Simulation summary

| crystal | case | method | remark | result |
|---|---|---|---|---|
| Si(OH)3-NH2 + HF reaction in water (Si–N bond breaking, silicon nitride cluster model) | 6 further explicit waters, etchant at 1 mol/L, associative path | r²SCAN-D4/SMD//B3LYP-D4 | this method missed its lab check; the change with temperature is unreliable; ωB97M-V's Si-N barriers are far below those from measured etch rates | log10 of the Eyring rate constant per bond (s⁻¹) at 80 °C and 1 M etchant 8.1 |
| the aqueous cleavage of the Ga-O bond of Ga(OH)2(H2O)-OIn(OH)2(H2O) (a cluster model of an oxide of In, Ga, Zn or Sn, such as IGZO or ITO) by H3PO4 | 3 further explicit waters, etchant at 1 mol/L, a path on which the metal first binds the new group | ωB97M-V/SMD//B3LYP-D4 | this method missed its lab check; the change with temperature is unreliable; the metal has fewer neighbors than in many solids, so may react far more easily than its film; the metal may hold too few waters; ωB97M-V's barriers on metals are below measured ones; forms with a further bridge, which can be much lower, were left out | log10 of the Eyring rate constant per bond (s⁻¹) at 80 °C and 1 M etchant 6.1; log10 of the Eyring rate constant per bond (s⁻¹) at 160 °C and 1 M etchant 7.5 |
| reaction SiH2(SiH3)-SiH3 + OH⁻ (Si-Si cleavage, aqueous, Si cluster model) | 2 further explicit waters, etchant at 1 mol/L, associative path | DLPNO-CCSD(T)/CBS//B3LYP-D4 plus ωB97M-V/SMD solvation | this method missed its lab check; the change with temperature is unreliable | log10 of the Eyring rate constant per bond (s⁻¹) at 80 °C and 1 M etchant 5.2 |
| Si-N bond breaking by H2O (NH3-assisted, aqueous, Si3N4 cluster model Si(NHSiH3)(NH2)2-NH2) | 3 further explicit waters, etchant at 1 mol/L, associative path | LC-ωPBE-D3(BJ)/SMD//B3LYP-D4 | this method missed its lab check; the change with temperature is unreliable; ωB97M-V's Si-N barriers are far below those from measured etch rates | log10 of the Eyring rate constant per bond (s⁻¹) at 80 °C and 1 M etchant 1.3 |
| aqueous cleavage of the Ga-O bond of Ga(OH)2(H2O)-OIn(OH)2(H2O) (a cluster model of an oxide of In, Ga, Zn or Sn, such as IGZO or ITO) by HF with H3O⁺ | 3 further explicit waters, etchant at 1 mol/L, its parts already together, a path on which the metal first binds the new group | PBE0-D3(BJ)/SMD//B3LYP-D4 | this method missed its lab check; the change with temperature is unreliable; the metal has fewer neighbors than in many solids, so may react far more easily than its film; the metal may hold too few waters; ωB97M-V's barriers on metals are below measured ones; forms with a further bridge, which can be much lower, were left out | per-bond log10 TST rate (rate in s⁻¹) for 1 M preassociated etchant at T = 80 °C 7.7 |
| F⁻ attack on an AlCl2(H2O)-OAl(OH)2(H2O) cluster representing Al2O3 with Al–O bond rupture in aqueous medium | 3 further explicit waters, etchant at 1 mol/L, a path on which the metal first binds the new group | r²SCAN-D4/SMD//B3LYP-D4 | this method missed its lab check; the change with temperature is unreliable; the metal has fewer neighbors than in many solids, so may react far more easily than its film; the metal may hold too few waters; ωB97M-V's barriers on metals are below measured ones; forms with a further bridge, which can be much lower, were left out | log10 of the Eyring rate constant per bond (s⁻¹) at 80 °C and 1 M etchant 6.1 |
| the aqueous oxidation of the Si-Si bond of Si(SiH3)(OH)2-SiH3 (a cluster model of silicon) by H2O2 | 4 further explicit waters, etchant at 1 mol/L, multistep oxidation | ωB97M-V/C-PCM//B3LYP-D4 | this method missed its lab check; the change with temperature is unreliable | log10 of the Eyring rate constant per bond (s⁻¹) at 80 °C and 1 M etchant -2.8 |
| Si-O bond breaking by H3PO4(aq) in SiGe modeled as a Si(GeH3)3-OH cluster | 3 further explicit waters, etchant at 1 mol/L, direct path with no adduct | r²SCAN-D4/SMD//B3LYP-D4 | this method missed its lab check; the change with temperature is unreliable | log10 of the Eyring rate constant per bond (s⁻¹) at 80 °C and 1 M etchant 0.8; log10 of the Eyring rate constant per bond (s⁻¹) at 160 °C and 1 M etchant 1.0 |
| aqueous cleavage of the Ge-Ge bond of Ge(OH)2-Ge on an edge of a ten-atom cage cut from germanium and capped with H, as on a (100) face (a cluster model of germanium) by HF2⁻ | 3 further explicit waters, etchant at 1 mol/L, associative path | ωB97M-V/C-PCM//B3LYP-D4 | this method missed its lab check; the change with temperature is unreliable; ωB97M-V's barriers for Ge and SiGe are far above those from measured etch rates | log10 of the Eyring rate constant per bond (s⁻¹) at 80 °C and 1 M etchant -5.5 |
| aqueous cleavage of the Si-O bond of Si(OH)3-OC(O)CH3 (a cluster model of deposited SiO2) by water | 3 further explicit waters, in pure water, associative path | PBE0-D3(BJ)/SMD//B3LYP-D4 | this method missed its lab check; the change with temperature is unreliable; rough, as its top isn't a saddle | log10 k (Eyring, per bond, k in s⁻¹, 80 °C, pure water) 5.8; log10 k (Eyring, per bond, k in s⁻¹, 160 °C, pure water) 5.5 |
| aqueous Si-O bond rupture in the Si(NH2)(OH)2-OSiH3 cluster model of Si oxynitride with H3PO4 and H3O⁺ as co-reactants | 3 further explicit waters, etchant at 1 mol/L, its parts already together, associative path | PBE0-D3(BJ)/SMD//B3LYP-D4 | this method missed its lab check; the change with temperature is unreliable; B3LYP-D4 and ωB97M-V disagree, so the saddle may be misplaced | per-bond log10 TST rate (rate in s⁻¹) for 1 M preassociated etchant at T = 80 °C 4.2; per-bond log10 TST rate (rate in s⁻¹) for 1 M preassociated etchant at T = 160 °C 4.7 |
| the aqueous cleavage of the Si-O bond of Si(OH)3-OSi(OH)2F (a cluster model of SiO2) by HF | 3 further explicit waters, etchant at 1 mol/L, associative path | r²SCAN-D4/SMD//B3LYP-D4 | this method missed its lab check; the change with temperature is unreliable | log10 of the Eyring rate constant per bond (s⁻¹) at 80 °C and 1 M etchant 5.4 |
| Si–N bond cleavage in Si(NHSiH3)2(NH2)-NHSiH3 (a silicon nitride cluster model) by OH⁻ with N(CH3)4⁺ in aqueous solution | 3 further explicit waters, etchant at 1 mol/L, its parts already together, associative path | PBE0-D3(BJ)/SMD//B3LYP-D4 | this method missed its lab check; the change with temperature is unreliable; ωB97M-V's Si-N barriers are far below those from measured etch rates | per-bond log10 TST rate (rate in s⁻¹) for 1 M preassociated etchant at T = 80 °C 4.1 |
| Al(OH)2(H2O)–PH2 + H3O⁺(aq) (Al–P acid hydrolysis, AlP cluster model) | 3 further explicit waters, etchant at 1 mol/L, hydrolysis | ωB97M-V/C-PCM//B3LYP-D4 | this method missed its lab check; the change with temperature is unreliable; the metal has fewer neighbors than in many solids, so may react far more easily than its film; the metal may hold too few waters; ωB97M-V's barriers on metals are below measured ones | log10 of the Eyring rate constant per bond (s⁻¹) at 80 °C and 1 M etchant 7.0; log10 of the Eyring rate constant per bond (s⁻¹) at 160 °C and 1 M etchant 6.6 |
| the aqueous cleavage of the Ge-O bond of Ge(OH)3-OGe(OH)3 (a cluster model of GeO2) by acid hydrolysis with H3O⁺ | 4 further explicit waters, etchant at 1 mol/L, associative path | PBE0-D3(BJ)/SMD//B3LYP-D4 | this method missed its lab check; the change with temperature is unreliable; probably too high, as the hydronium must stay beside the bond | log10 of the Eyring rate constant per bond (s⁻¹) at 80 °C and 1 M etchant 4.3; log10 of the Eyring rate constant per bond (s⁻¹) at 160 °C and 1 M etchant 3.7 |
| aqueous cleavage of the Si-H bond of Si-H at a corner of a ten-atom cage cut from silicon and capped with H, as on a (111) face (a cluster model of silicon) by F⁻ with NH4⁺ | 3 further explicit waters, etchant at 1 mol/L, its parts already together, associative path | ωB97M-V/C-PCM//B3LYP-D4 | this method missed its lab check; the change with temperature is unreliable | per-bond log10 TST rate (rate in s⁻¹) for 1 M preassociated etchant at T = 80 °C -8.9 |
| aqueous reaction ZrF3-OSi(OH)3 + H3PO4 (Zr–O cleavage, Zr silicate cluster model) | 3 further explicit waters, etchant at 1 mol/L, a path on which the metal first binds the new group | LC-ωPBE-D3(BJ)/SMD//B3LYP-D4 | this method missed its lab check; the change with temperature is unreliable; the metal has fewer neighbors than in many solids, so may react far more easily than its film; the metal may hold too few waters; ωB97M-V's barriers on metals are below measured ones; forms with a further bridge, which can be much lower, were left out | log10 of the Eyring rate constant per bond (s⁻¹) at 80 °C and 1 M etchant 8.3; log10 of the Eyring rate constant per bond (s⁻¹) at 160 °C and 1 M etchant 9.2 |